According to r2SCAN+SOC, the (1 1 0) surface plane of Ge₃Te₄ (No. 12) (d_slab = 11.4 Å) has a work function of 4.86 eV.

According to hybrid DFT (HSE06), a freestanding sheet of 1T-CrTe₂ (No. 164) (1L) (remark: doubtful: this k-mesh is coarse for a metal) has a work function of 5.83 eV.

At the BEEF-vdW level, the (0 1 0) surface plane of MgZr₃Pt₂PdAl₂ (No. 38) (d_slab = 18.6 Å) shows a work function of 4.08 eV.

According to mBEEF, the (101̄0) surface plane of Sc₄CoPd₂Zn (No. 166) (d_slab = 6.6 Å) has a work function of 3.43 eV.

According to hybrid DFT (HSE06), the (110) surface of Ti2NbC2N (I4mm) (13.0 Å film) has a work function of 3.49 eV.

At the DFT-PBEsol level, the (1 1 0) surface plane of Ti₂WNi (No. 123) (d_slab = 4.4 Å) shows a work function of 4.37 eV.

According to hybrid DFT (HSE06), the (1 0 0) surface plane of CoCuAl (No. 11) (d_slab = 15.4 Å) has a work function of 4.46 eV.

At the SOGGA level, the (1 1 0) surface plane of TiNbVIr (No. 216) (d_slab = 10.9 Å) shows a work function of 4.43 eV.